Calculated properties

Crystal & Symmetry & Functional & Density of states within about 0.4 eV of the Fermi level [states/eV per atom] \\
\hline
In3Hf2Mg & No. 65 & r²SCAN+SOC & 0.350 \\